DFT results

DFT (PBEsol) run on tetragonal perovskite PbVO3 finished: density of states within about 0.4 eV of the Fermi energy = 0.392 states/eV per atom, DOS spin polarization near EF = 93.19 %, largest on-site spin moment = 0.961 μ_B
hybrid DFT (HSE06) run on Pt7 Sn1 in #225, Ir atom occupying a Pt lattice site (IrPt) (next to 12 Pt), on 1 of 28 sublattice sites finished: energy of substitution = 0.44 eV
DFT (PBEsol) run on Pt3 Sb2 in #72, (110) surface plane, 22.3-Å-thick slab finished: WF = 4.59 eV
DFT (PBEsol) run on SnSi6C in Cm finished: B0 = 97 GPa